Task: estimate the r2SCAN result for SrCaCuGeSi2 [Fmmm].
Answer: real part of the dielectric function at 633 nm 14 and imaginary part of the dielectric constant at a wavelength of 633 nm 13